Task: estimate the r2SCAN ΔSCF on r2SCAN+rVV10 geometries result for a C atom (bonded to 2 H, O and C) of intact adsorbed EtOH on aminated (001)-oriented monoclinic HfO2 with surface densities of 3.8 nm⁻² for bridging NH2 and 3.8 nm⁻² for bridging OH (adsorbed at a surface density of 0.95 × 10¹⁴ per cm²) (remark: not checked against measurements; the surface is metastable, as it has a lower form).
Answer: C 1s binding energy shift relative to the C bonded to 2 H, O and C in ethanol vapor -0.56 eV, initial-state part of the C 1s shift (relative to C bonded to 2 H, O and C in gaseous EtOH) 0.75 eV and final-state (screening) part of the C 1s shift (relative to C bonded to 2 H, O and C in gaseous EtOH) -1.31 eV

Q: What does r²SCAN give for Ir_{Mg} in cubic Zn3MgSe4 (P-43m) (ordered phase of the alloy)?
A: The Ir–Se nearest-neighbour bond length for charge +3 is 2.38 angstrom, the Ir off-site displacement, q = +3 is 0.03 angstrom, the Ir–Se nearest-neighbour bond length for charge +2 is 2.41 angstrom, the Ir off-site displacement, q = +2 is 0.10 angstrom, the Ir–Se nearest-neighbour bond length for charge +1 is 2.44 angstrom and the Ir off-site displacement, q = +1 is 0.01 angstrom.

Q: What does HSE06 give for V_{Si} in zircon (ZrSiO4) (spin magnetic moments of 1 and 0 μB in charge states -1 and -2, respectively, metastable in charge state -1) (remark: one charge is never the lowest (negative U); such barriers missed their lab check, and real ones can be far lower)?
A: The Eb,n (classical, CC diagram, q = -1 before capture) is 1.02 eV, the Marcus activation energy for electron capture by the defect in charge state -1 is 0.44 eV and the Marcus activation energy for hole capture by the defect in charge state -2 is 0.19 eV.

Q: What does RPBE ΔSCF on r2SCAN+rVV10 geometries give for an N atom (bonded to 2 C, and to Ti of the surface; one of 2 alike) of intact adsorbed Sn(NMe2)4 on TiSi2(001) (Strukturbericht C54, clean surface) (adsorbed at a surface density of 0.64 × 10¹⁴ per cm²) (remark: its lab check passed, but had no case like this; the thin slab distorts; the surface is metastable, as it has a lower form; partly dissociated, with a bond stretched by over 18%; at best metastable, as a reacted form is lower)?
A: The binding energy of the N 1s photoemission line (zero at the Fermi level, calibrated using one measured line) is 397.97 eV.